DFT results

Within r2SCAN, Hg4SeTe2S in Pm (remark: doubtful: it includes the strain energy of another functional's geometry) is found to have an E$_{form}$ of -0.23 eV atom⁻¹.